First-principles data

r2SCAN+SOC gives Cd₃ZnS₂Te₂ (P3m1) (remark: doubtful: the gap is so narrow that the bands may be inverted) a CBM effective mass of 0.12 m₀. WC predicts that a neutral Ga vacancy (site 2 of 3) in In2Ga5As2Sb5 (Imm2) (28-atom cell) has a calculated occupied-unoccupied gap of 0.000 eV. r2SCAN predicts that a neutral Cu vacancy (site 3 of 3) in AuCu6Sn5 (P-6m2) (36-atom cell) has an average nearest-neighbor outward relaxation at the defect site of -0.149 Å and a displacement d_max of the most displaced host atom of 0.306 Å. SOGGA gives B2 PdAl (Pm3̄m) a DOS within ~0.4 eV of E_F of 0.325 states/eV per atom. vdW-DF3-opt2 predicts that the (11-20) surface of Ba3Ca (P-6m2) (4.2 Å film) (remark: doubtful: a label or description may not fit the structure that was computed) has a work function of 2.6 eV. HSE06 predicts that the (100) surface of gallium aluminum antimonide GaAlSb₂ (Pmn2₁) (17.3 Å film) has a calculated lowest direct bandgap of 1.561 eV. N12 predicts that a neutral In-on-P antisite defect (InP) (site 5 of 5) in indium aluminum phosphide In₂Al₃P₅ (Cm) (30-atom cell) (remark: doubtful: the moment doesn't fit the electron count, so bands are partly filled on this k-mesh) has a net spin magnetization integrated over the cell of 0.549 Bohr magnetons and a highest spin moment of any atom of 0.086 Bohr magnetons. HSE03 gives a nanosheet of vanadium palladium telluride VPdTe₄ (Cm) (1 layer) a magnetic moment per atom of 0.2 μ_B/atom. WC predicts that Ti₂CO (P4/mmm) has a V/N of 10 Å³/atom. PBEsol gives Mg3ZnS2Se2 (Pm) a maximum zone-centre phonon frequency ω_max of the modelled cell of 346.9 1/cm and an enthalpy of mixing ΔH_mix from the Pmn21 end members Zn₂SSe and Mg₂SSe of 17.07 meV atom⁻¹. rVV10 gives a nanosheet of yttrium gallium iodide YGaI₄ (C2/m) (3 layers) a hole conductivity effective mass (directional harmonic mean) of 0.517 m₀. LDA predicts that Fe substituting for Ga (FeGa) in NaCl-type gallium(II) telluride (1 in 27) (remark: doubtful) has a DOS within ~0.4 eV of E_F of 0.411 states/eV per atom.